compound	symmetry	system	theory	remark	result
hafnon (hafnium silicate)	-	nitrogen in an interstitial position (Nᵢ)	DD-RSH-CAM	a lower state may be missing; this method missed its lab check	charge-state transition level (-1/0) referenced to the VBM 4.33 eV; charge-state transition level (-1/0) under the CBM 4.56 eV; charge-state transition level (-3/-1) referenced to the VBM 6.11 eV; charge-state transition level (-3/-1) under the CBM 2.78 eV
beta-Si3N4	P63/m	O on N's site next to interstitial H, on the N site with 3 Si neighbours at a mean 1.73 Å, net spin 1 μB at charge -1 and 0 μB at charge -2, in a metastable form at charge -2	DD-r2SCAN	one charge is never the lowest (negative U); the pair isn't bound at some charges	charge-state transition level (-2/-1) referenced to the VBM 6.08 eV; charge-state transition level (-2/-1) under the CBM 0.87 eV
α-Al2O3	R-3c	Ga on Al's site next to Y on Al's site, in its lowest form at each charge	HSE06	its two charges lie on unlike sites or axes; not checked against measurements	charge-state transition level (0/+1) referenced to the VBM 0.49 eV; linear pressure coefficient of ε(+1/0) − E_VBM -5 meV/GPa; pressure coefficient of the energy separation from the (+1/0) level up to the CBM 56 meV/GPa
zinc-blende aluminum arsenide	#216	arsenic monovacancy (V_As), net magnetization 1 μB (q = +2), 0 μB (q = +1)	HSE06	one charge is never the lowest (negative U)	charge-state transition level (+1/+2) referenced to the VBM 0.20 eV; charge-state transition level (+1/+2) under the CBM 1.89 eV
rock-salt magnesium oxide	-	osmium-on-magnesium substitution (Os_Mg), net magnetization 3 μB (q = +3), 2 μB (q = +2)	DD-r2SCAN	-	charge-state transition level (+2/+3) referenced to the VBM 2.40 eV; charge-state transition level (+2/+3) under the CBM 6.23 eV
extra tungsten atom in organosilicate glass (SiCOH) with one methyl group per three Si	-	lowest-energy site per supercell, averaged over supercells	HSE06 on r2SCAN geometries	not checked against measurements; the glass is a bond-switching model	charge-state transition level (+1/+2) referenced to the VBM 2.47 eV; charge-state transition level (0/+1) referenced to the VBM 3.34 eV
diamond-cubic germanium	#227	boron–nitrogen complex (B_Ge–N_Ge), net magnetization 2 μB (q = -2), 1 μB (q = -3)	DD-r2SCAN	one charge is never the lowest (negative U); the spin is unsure; it has rearranged away from the named sites; the pair isn't bound at some charges	charge-state transition level (-3/-2) referenced to the VBM 0.61 eV; charge-state transition level (-3/-2) under the CBM 0.10 eV
ordered In₀.₂₅Al₀.₇₅As	#215	lead-on-indium substitution (Pb_In), chemically ordered alloy	HSE06	spin-orbit coupling matters here, and is left out; this method missed its lab check	charge-state transition level (0/+1) referenced to the VBM 1.52 eV; charge-state transition level (0/+1) under the CBM 0.63 eV; charge-state transition level (-1/0) referenced to the VBM 1.88 eV; charge-state transition level (-1/0) under the CBM 0.27 eV
zircon (ZrSiO₄)	-	manganese-on-silicon substitution (Mn_Si)	r2SCAN with HSE06 band edges	less sure for a partly filled d or f shell; the host's gap may be too narrow; this method missed its lab check	charge-state transition level (+1/+2) referenced to the VBM 0.72 eV; charge-state transition level (+1/+2) under the CBM 5.72 eV; charge-state transition level (0/+1) referenced to the VBM 2.28 eV; charge-state transition level (0/+1) under the CBM 4.17 eV; charge-state transition level (-1/0) referenced to the VBM 3.34 eV; charge-state transition level (-1/0) under the CBM 3.10 eV
bixbyite In2O3	Ia-3	Mg on In's site next to a vacancy of In, on the In site with 6 O neighbours at a mean 2.18 Å and the In site with 6 O neighbours at a mean 2.19 Å, net spin 2 μB at charge 0 and 1 μB at charge -1	r2SCAN	this method missed its lab check	charge-state transition level (-1/0) referenced to the VBM 0.85 eV; charge-state transition level (-1/0) under the CBM 0.82 eV
silicon-I	-	antimony–zinc complex (Sb_Si–Zn_Si), global-minimum configuration found for each charge state	DD-r2SCAN	-	charge-state transition level (-1/0) referenced to the VBM 0.30 eV; linear pressure coefficient of ε(0/-1) − E_VBM -4 meV/GPa; pressure coefficient of the energy separation from the (0/-1) level up to the CBM -13 meV/GPa
zinc-blende ZnS	-	arsenic-on-zinc substitution (As_Zn)	HSE06	the host's gap may be too narrow	charge-state transition level (0/+1) referenced to the VBM 2.00 eV; charge-state transition level (0/+1) under the CBM 1.38 eV; charge-state transition level (-1/0) referenced to the VBM 2.70 eV; charge-state transition level (-1/0) under the CBM 0.68 eV